Calculated properties

Task: estimate the DFT (PBEsol) result for SnGe3 [P-4m2].
Answer: ΔE_f 0.05 eV/atom